Calculated properties

## CdCaCl4, sheet
rSCAN results
electron affinity (EA): 3.88 eV

## ZrSnS2Se2, sheet, +2% biaxial strain in its plane
GGA-PBEsol results
electron affinity (EA): 6.24 eV

## WSeTe, freestanding sheet, +1% uniaxial strain along the shortest lattice vector, other dimensions fixed
HSE06@PBE results
electron affinity (EA): 3.13 eV

## Sc2Pb2S5, freestanding sheet
WC results
electron affinity (EA): 5.63 eV

## ZrSSe, freestanding sheet
DFT-LDA results
remark: doubtful
electron affinity (EA): 5.37 eV

## GaSbSeTe2, sheet
GGA-PBE results
remark: doubtful
electron affinity (EA): 4.96 eV

## ordered W0.5Mo0.5S2, freestanding sheet
GGA-PBEsol results
electron affinity (EA): 3.99 eV

## Ga3As2N, freestanding sheet, with the lattice vectors of Ga3P2N
GGA-PBE results
electron affinity (EA): 4.17 eV

## GeSSe, sheet, on the lattice of SnSSe
GGA-PBE results
remark: doubtful
electron affinity (EA): 6.30 eV

## CdI2, freestanding sheet, isotropic in-plane strain of +1%
GGA-PBEsol results
electron affinity (EA): 3.89 eV

## WS2, freestanding sheet
WC results
electron affinity (EA): 3.80 eV

## CaH4MgO4, freestanding sheet, with the lattice vectors of CaH4CdO4
r²SCAN results
electron affinity (EA): 0.93 eV

## WSSe, freestanding sheet, isotropic in-plane strain of -2.4%
HSE06@PBE results
remark: doubtful
electron affinity (EA): 3.71 eV

## Sb2S3, freestanding sheet, isotropic in-plane strain of +1%
PBEsol+D3 results
electron affinity (EA): 5.38 eV

## Sb2Se2Te, freestanding sheet, isotropic in-plane strain of +4.5%
SCAN results
remark: doubtful
electron affinity (EA): 5.05 eV

## ordered W0.5Mo0.5O3, freestanding sheet
DFT-LDA results
remark: doubtful
electron affinity (EA): 7.78 eV

## ZrS2, freestanding sheet, isotropic in-plane strain of +1%
GGA-PBEsol results
electron affinity (EA): 5.29 eV

## ordered BiSbS0.5Te2.5, freestanding sheet
r2SCAN+D3(BJ) results
remark: doubtful
electron affinity (EA): 4.62 eV

## ordered InTe0.5Se0.5, freestanding sheet, isotropic in-plane strain of -3%
GGA-PBEsol results
remark: doubtful
electron affinity (EA): 4.13 eV

## Sb3GaSe4Te2, sheet
WC results
remark: doubtful
electron affinity (EA): 4.72 eV

## GeBi2Te4, freestanding sheet, uniaxially strained by +1% along a shortest lattice vector
PBE0@PBE results
remark: doubtful
electron affinity (EA): 3.93 eV

## SnPtS2Se2, sheet
r²SCAN results
electron affinity (EA): 4.82 eV

## ordered GeS1.5Se0.5, freestanding sheet
HSE06@PBE results
remark: doubtful
electron affinity (EA): 5.68 eV

## BeSiCSe, freestanding sheet, with the lattice vectors of BeSiCTe
RPBE+D3+SOC results
remark: doubtful
electron affinity (EA): 4.34 eV